Formula; Symmetry; System; Theory; Result; measured
ScBN2; #187; -; r2SCAN+rVV10; "theoretical density 2.388 g/cc; nearest-neighbor distance averaged over all atoms 1.829 angstrom; lattice parameter a 3.168 angstrom; average nearest-neighbor distance at the 3-coordinate Sc site 1.829 angstrom"; -
Pb2TiTaO6; #123; -; GGA-PBE; "theoretical density 9.327 g/cc; nearest-neighbor distance averaged over all atoms 2.157 angstrom; lattice parameter a 4.033 angstrom; unit cell dimension c 8.093 angstrom; average nearest-neighbor distance at the 6-coordinate Ti site 2.022 angstrom"; -
W2TeO9; #164; -; GGA-PBEsol; conduction-band effective mass 0.61 mₑ; -
L12 Ni3Fe; #221; +2.4% biaxial (001) strain at constant perpendicular cell length; AM05; "electronic density of states near the Fermi level (within about 0.2 eV) 0.747 states/eV per atom; average Fermi velocity 3.221 10⁵ m/s; near-EF spin polarization -59.33 %; largest local spin magnetic moment μ_spin 2.819 μ_B"; unstrained Fe0.25Ni0.75 (Pm-3m): ordered moment = 3.1 μB (single crystal, for Fe, 300 K, atomically ordered, neutron scattering)